Calculated properties

SnAg5 in C2/m / HSE06 (remark: doubtful: it includes the strain energy of another functional's geometry) / ΔH_f -0.01 eV per atom
Bi9La2Sr in P4/mmm, neutral La interstitial, cell size N_atoms = 24 / HSE06 (remark: doubtful) / DOS near E_F (about ±0.4 eV) 0.390 states/eV per atom
GaRhRuZr in F-43m, (1 1 0) facet, 11.0 Å thick film / SCAN+rVV10 / E_vac − E_F 4.28 eV
Cd2SnO4 in Pbam, Ca substituting for Sn, 1 in 4 / vdW-DF-cx / total spin moment m_s of the cell 0.001 Bohr magnetons / maximum spin magnetic moment on a single atom 0.000 Bohr magnetons
ZrHf2ScN4 in P2/m, neutral vacancy on the Hf sublattice (site 1 of 2), cell size N_atoms = 32 / r2SCAN / average nearest-neighbor outward relaxation at the defect site 0.121 Å / largest displacement of a host atom 0.131 Å
PtRu in P4/nmm, neutral vacancy on the Ru sublattice, ruthenium-rich, 36 atoms/cell / PBEsol (remark: doubtful) / ΔE_f 2.41 eV
ferroelectric LiTaO3 in R3c, Ag substituting for Ta, 1 in 14 / HSE06 / lattice parameter a 5.133 Å / lattice constant c 13.76 Å / average distance from the impurity site to the 6 nearest atoms 1.990 Å / volume change per atom -0.426 %
Cu2Pt3 in P4/m, (1 1 0) facet, 17.2 Å thick film / BEEF-vdW / E_vac − E_F 5.14 eV
RuIrCo3, (010) film, about 7 Å thick (on the ordered crystal's own axes), with Ni for the outermost Co / PBEsol / magnetic moment 0.34 μB per atom
ZrMn6AlSn5 in P-6m2 / PBEsol+DMFT / highest long-lived on-site d-electron moment in the paramagnetic (PM) phase 2.213 Bohr magnetons / largest equal-time local magnetic moment of any d shell 2.792 Bohr magnetons
InSbSSe2, neutral Se-on-In antisite defect in a sheet, cell size N_atoms = 35 / PBEsol (remark: doubtful: the cell isn't fully relaxed) / total spin moment m_s of the cell 0.992 Bohr magnetons / maximum spin magnetic moment on a single atom 0.220 Bohr magnetons
Al5Cu in P4/mmm, (1 0 1) facet, 13.6 Å thick film / r2SCAN / E_vac − E_F 4.02 eV
PbCd2Hg2Se5 in P1, neutral Hg vacancy (site 2 of 2), 30-atom cell / r2SCAN / theoretical maximum gap around the Fermi energy 1.105 eV / theoretical E_gap (HOMO-LUMO) 0.056 eV
CrMo2Nb3C2N4 in Cm / PBEsol / avg. distance from N to its 6 NNs 2.178 Å / avg. distance from C to its 6 NNs 2.183 Å
AlGa3P2As2 in Amm2, Ge substitutional on As, substitution level 1/8 / HSE06 / substitution energy 1.93 eV
MgLaCu2, (10-10) film, about 8 Å thick / PBEsol+SOC / E_vac − E_F 3.12 eV